When HgSc₄P₄Te (#160) is calculated with SCAN (remark: doubtful: it includes the strain energy of another functional's geometry), the heat of formation is -1.08 eV per atom.

When LiTaTe₂ (#194) is calculated with PBEsol, the minimum optical phonon frequency ω_min at the Γ point (imaginary modes negative) is 31.64 cm⁻¹.

When ordered ZnS₀.₅Se₀.₅ (#160) is calculated with Stillinger-Weber (force field), the atomic volume is 21.4 Å³ per atom.

We ran WC on Ti₃Nb₃Pb₂ (#155) and found that its electronic density of states near the Fermi level (within about 0.2 eV) is 1.627 states/eV per atom and its maximum local spin moment is 0.001 Bohr magnetons.

We ran r²SCAN on Mg₂ZnAs₂ (#72) (uniaxially strained by +1.5% along [001]) and found that its d_max from As to its first coordination shell is 2.910 Å and its strain averaged over the two transverse directions is -0.544 %.

We ran HSE06 on CuCdGe2As4 (I-4) (-2.4% biaxial strain in the (001) plane) and found that its calculated E_g is 0.00 eV.

We ran HSEsol on CoPtAs (#216) and found that its calculated E_g is 0.00 eV.

When TaAg₄ (#12) is calculated with HSE06, the electronic density of states near the Fermi level (within about 0.4 eV) is 0.538 states/eV per atom.

We ran r²SCAN+rVV10 on C₈H₆N₂O₂S₄ (#2) and found that its CBM effective mass is 1.08 m_e.

We ran MACE-MPA-0 (machine-learned potential) on InGa₂B₂As₅ (#160) (remark: without LO-TO splitting) and found that its maximum zone-center phonon frequency (no LO-TO splitting) is 454 cm⁻¹.

We ran RPA@r²SCAN on LiNbCoAl (#129) and found that its total-energy difference E − E(ordered F4̄3m) is 244.8 meV per atom.

We ran PBEsol on CuTi₄Al₅ (#123) and found that its electronic density of states near the Fermi level (within about 0.2 eV) is 0.738 states/eV per atom, its arithmetic mean of the Voigt and Reuss shear moduli is 68.67 GPa, its modulus of elasticity (Hill average) is 173.5 GPa, its stiffness matrix element C11 is 207.1 GPa, its stiffness matrix element C12 is 61.90 GPa and its stiffness matrix element C13 is 100.6 GPa.

When LiBa₂Fe₂N₃ (#15) is calculated with LDA, the net magnetization is 0.00 μB/atom.

When C₁₈H₈N₄O₂ (#12) (P = 2 GPa) is calculated with r²SCAN+D3(BJ), the harmonic average of the effective mass of holes over crystal directions is 1.727 m_e.

When NiW₈ (#139) is calculated with LDA (remark: doubtful: it includes the strain energy of another functional's geometry), the heat of formation is 0.15 eV per atom.

When PbZn2O3 (Immm) (at 10 GPa) is calculated with r²SCAN, the CBM effective mass is 0.88 m_e.